First-principles data

orthorhombic TaZn [Cmme] by r2SCAN → shortest Zn–Zn bond length 2.60 Å, shortest Ta–Ta bond length 2.78 Å